r2SCAN+rVV10 gives a C atom (in a molecule with no bond to the surface; bonded to H, C and N; 0.6 Å below the adsorbate-free surface's top heavy atom) of intact adsorbed imidazole on a-SiO₂ with CH₃ bonded to surface Si at 4.1 groups/nm² (coverage 0.69 per nm²) (remark: one small patch, and a learned potential made the glass) a length of the C–H bond of 1.08 angstrom, a C–C bond length of 1.37 angstrom and a length of the C–N bond of 1.37 angstrom.

ωB97M-V without VV10//ωB97X-D3(BJ) gives gaseous Ru(CO)4(PMe3) (name: tetracarbonyl(trimethylphosphine)ruthenium) a magnitude of the dipole moment of 5.01 D.

scalar-relativistic r2SCAN predicts that the isolated neutral As–Te diatomic system (lowest electronic state found) (remark: the basis may hold a barely bound electron too tightly) has an excitation energy from the lowest to the next electron configuration found at 0.4 Å of 0.97 eV.

RPBE//rev-vdW-DF2 gives BHF* dissociation to BF* + H* at the (111) surface of iridium (remark: the saddle is mainly another motion than the bond's breaking) an activation energy from the adsorbed reactant of 0.08 eV.

transition-state theory on optB88-vdW//r2SCAN+rVV10 gives tetrakis(tert-butoxo)hafnium adsorbed on a full inhibitor layer of 3-hexyne (bound by hexyne → C6H9* + ½ H2; 2.7 per nm²), less one molecule per cell, on bare copper(111) (1.48 nm² cell, gas at 10 Pa) (remark: not checked against measurements; with estimated vibrations) a log10 θ_mol,eq (fractional, non-reactive) at 250 °C of -4.7.

DFT-PBEsol predicts that polar orthorhombic (Pca21) ZrO2 with Mg on 3.12% of the cation sites and compensating vacancies on 1.56% of the O sites (clamped to the polar phase's (111) plane at -1% biaxial strain, in its own lowest orientation, one quasi-random Zr31MgO63 cell) (remark: not checked against measurements) has a shortest lattice parameter of the pseudocubic cell of 5.038 angstrom, a middle pseudocubic lattice parameter of 5.064 angstrom and a longest pseudocubic axis of 5.227 angstrom.

LAK on r2SCAN geometries gives an In atom (neighbours O at 2.00, 2.08, 2.08, 2.09 and 2.64 Å; nearest metal Ga at 3.10 Å; 6.16 Å from the defect) at an O vacancy (charge +1; the missing O was bonded to 3 Ga; nearest metals Ga at 1.7 Å, Ga at 2.7 Å, Ga at 2.7 Å, Ga at 3.2 Å and Ga at 3.3 Å) in a-InGaO (In:Ga = 1:5) (remark: a learned potential made the glass; this form is never the stable one in HSE06) a s-projected atomic spin population (PAW sphere) of 0.001 electrons, a np↑ − np↓ within the atomic PAW sphere of 0.000 electrons and an atomic d spin population ρd within the PAW radius of 0.000 electrons.

rev-vdW-DF2//r2SCAN+rVV10 gives the reaction N-H* + N-SiH3* → (N)2SiH2* + H2 (later ligand exchange; following N-H* + SiH3(NiPr2) → N-SiH3* + HNiPr2; the grafted Si is bonded to one NH of the surface) on β-Si₃N₄(0001) surface with 6.0 NH₂/nm² and 6.0 NH/nm² (1.50 nm² cell) (remark: not checked against measurements) a net reaction energy to the desorbed, separated products of 0.07 eV, a reaction energy with products still adsorbed of 0.01 eV and a ΔE_des of the gaseous product of 0.06 eV.

LC-ωPBE-D3(BJ)/SMD//B3LYP-D4 gives HF₂⁻-induced Si–Si cleavage of SiH₂(OH)-SiH₂SiH₃ in water (cluster model for Si) (3 further explicit waters, etchant at 1 mol/L, associative path) (remark: this method missed its lab check) a ΔG‡ at 25 °C (maximum rise in G from the reactants or any prior minimum) of 77.1 kJ/mol and a log10 k (Eyring, per bond, k in s⁻¹, 25 °C, 1 M etchant) of -0.7.

harmonic transition-state theory on optB88-vdW//rev-vdW-DF2 predicts that the dissociation of Ru(CH₃NC(CH₃)NCH₂)* into Ru* and CH₃NC(CH₃)NCH₂* on Al-terminated RuAl(100) (remark: the same calculation in rev-vdW-DF2 missed its lab check on barriers) has a log10 of the forward rate constant in s⁻¹ at 200 °C of -0.8, a log10 of the forward rate constant in s⁻¹ at 300 °C of 1.7, a log10 of the forward rate constant in s⁻¹ at 400 °C of 3.5 and a log10 of the reverse reaction rate per site in s⁻¹ at unit coverages and 300 °C of 1.8.

scalar-relativistic r2SCAN gives the isolated neutral He–B diatomic system (lowest electronic state found) a highest occupied molecular orbital (HOMO) energy at r = 2 Å of -4.47 eV, a highest occupied molecular orbital (HOMO) energy at r = 2.2 Å of -4.50 eV, a highest occupied molecular orbital (HOMO) energy at r = 2.4 Å of -4.53 eV and a highest occupied molecular orbital (HOMO) energy at r = 2.6 Å of -4.55 eV.

B2GP-PLYP-D3(BJ)//ωB97X-D3(BJ) predicts that the gas-phase dissociation NsBu2 → CH3CHNCH(CH3)CH2CH3 + C2H5 (parent molecule: di-sec-butylaminyl radical) (remark: not checked against measurements) has a bond dissociation energy at 0 K of 0.66 eV.